Computed values

1. cubic MgHfPd2 (Fm-3m), +2% isotropic strain within the (111) plane: PET-OMat-S (machine-learned potential) lowest optical phonon at the zone centre (negative if imaginary) 73.18 cm⁻¹
2. tetragonal CsSrH2F (P4/mmm): DFT-LDA lowest optical phonon at the zone centre (negative if imaginary) 26.17 cm⁻¹, mean electronic relative permittivity 3.184, long-wavelength refractive index (mean over directions) 1.784, birefringence (extraordinary less ordinary index) -0.012
3. SbB3O6 (C2): PET-OMAD-S (machine-learned potential) lowest optical phonon at the zone centre (negative if imaginary) 147.6 cm⁻¹
4. orthorhombic Ta4Pd5Au (Cmmm): GGA-PBEsol lowest optical phonon at the zone centre (negative if imaginary) 78.02 cm⁻¹